Calculated properties

Task: estimate the ωB97M-V//ωB97X-D3(BJ) result for the gas-phase dissociative electron attachment e⁻ + Co(CO)(NO)(PH3) → Co(CO)(PH3)⁻ + NO (remark: not checked against measurements; spin-contaminated; a ground state's spin is unsure; a structure keeps a stray imaginary mode).
Answer: thermochemical threshold Eth(0 K) 1.65 eV

Q: What does r2SCAN-D4//ωB97X-D3(BJ) give for the gas-phase ion-pair formation e⁻ + CH2=CMeCOOMe → CH3OCO⁻ + CH3CCH2⁺ + e⁻ (parent molecule: methyl methacrylate) (remark: not checked against measurements)?
A: The thermochemical threshold Eth(0 K) is 10.45 eV.

Task: estimate the B2GP-PLYP-D3(BJ)//ωB97X-D3(BJ) result for the gas-phase ion-pair formation e⁻ + Cu(PMe3) → Cu⁻ + PMe3⁺ + e⁻ (remark: not checked against measurements).
Answer: thermochemical threshold Eth(0 K) 7.51 eV

Q: What does ωB97M-V//ωB97X-D3(BJ) give for the gas-phase dissociative ionization e⁻ + Ru(acac)(cod) → Ru(cod) + acac⁺ (rearranged) + 2 e⁻ (acac: acetylacetonato, cod: 1,5-cyclooctadiene) (remark: not checked against measurements)?
A: The thermochemical threshold Eth(0 K) is 12.54 eV.

Task: estimate the PBE0-D3(BJ)//ωB97X-D3(BJ) result for the gas-phase dissociative electron attachment e⁻ + SnMeI2 → SnI2⁻ + CH3 (remark: not checked against measurements).
Answer: thermochemical threshold Eth(0 K) -0.79 eV

Q: What does B2GP-PLYP-D3(BJ)//ωB97X-D3(BJ) give for the gas-phase dissociative ionization e⁻ + CuCp(NH3) → CuCp + NH3⁺ + 2 e⁻ (remark: not checked against measurements)?
A: The thermochemical threshold Eth(0 K) is 11.56 eV.

Task: estimate the B2GP-PLYP-D3(BJ)//ωB97X-D3(BJ) result for the gas-phase dissociative ionization e⁻ + Zr(NMe2) → Zr⁺ + NMe2 + 2 e⁻ (remark: not checked against measurements; a ground state's spin is unsure; an atom's spin-orbit lowering may be too small).
Answer: thermochemical threshold Eth(0 K) 10.06 eV

Task: estimate the PBE0-D3(BJ)//ωB97X-D3(BJ) result for the gas-phase ion-pair formation e⁻ + MoO(Me-amd) → MoO⁺ + Me-amd⁻ + e⁻ (Me-amd: N,N'-dimethylacetamidinato) (remark: not checked against measurements; a ground state's spin is unsure).
Answer: thermochemical threshold Eth(0 K) 10.55 eV

Task: estimate the ωB97M-V//ωB97X-D3(BJ) result for the reaction Ti(SH)4(g) + e⁻ → Ti(SH)3⁺(g) + SH(g) + 2e⁻ (remark: not checked against measurements).
Answer: thermochemical threshold Eth(0 K) 10.83 eV

Task: estimate the B2GP-PLYP-D3(BJ)//ωB97X-D3(BJ) result for the gas-phase dissociative electron attachment e⁻ + BH3(PMe3) → BH2(PMe3)⁻ + H (remark: not checked against measurements).
Answer: thermochemical threshold Eth(0 K) 3.93 eV

Q: What does r2SCAN-D4//ωB97X-D3(BJ) give for the gas-phase ion-pair formation e⁻ + CoCp(CO)2 → Co(CO)2⁺ + Cp⁻ + e⁻ (remark: not checked against measurements)?
A: The thermochemical threshold Eth(0 K) is 9.43 eV.

Task: estimate the PBE0-D3(BJ)//ωB97X-D3(BJ) result for the gas-phase dissociative electron attachment e⁻ + SiF2(NEt2) → SiF2⁻ + NEt2 (remark: not checked against measurements).
Answer: thermochemical threshold Eth(0 K) 1.63 eV